First-principles data

Crystal & Space group & Theory & Result \\
\hline
WTeO$_{6}$ & P2/c, #13 & r2SCAN+U & mean atomic volume 12.1 Å^3/atom \\
CsK7Si8 & P23 & hybrid DFT (HSE06) & calculated min. direct gap 1.84 eV; calculated band gap including spin-orbit coupling 1.84 eV \\
AgBa$_{2}$P & R-3m, #166 & DFT (r2SCAN) & E$_{f}$ -0.79 eV/atom \\
GaInNa$_{2}$Ge$_{4}$N$_{8}$ & P1, #1 & hybrid DFT (HSE06) & calculated energy band gap 2.91 eV \\
K2Ge2SiO7 & P21 & r2SCAN+rVV10 & magnetization M 0.00 Bohr magnetons per atom \\
WZrGe$_{4}$ (11-22) surface & P6$_{4}$22, #181 & DFT (r2SCAN) & work function Φ 4.21 eV \\
GaCu$_{23}$BiAs$_{7}$S$_{32}$ & P-42m, #111 & r2SCANh & magnetization M 0.00 Bohr magnetons per atom \\
ZrSc$_{2}$Ge$_{5}$Te & Pmmn, #59 & a learned potential, on a structure that the potential relaxed and DFT didn't & volume of the MLFF-optimized structure without DFT optimization 19.12 Å^3/atom; ΔE$_{f}$ with both energy and relaxation from an ML potential instead of DFT -0.680 eV/atom; MLIP energy above competing phases (MLIP-relaxed structure, no DFT relaxation) 52 meV per atom \\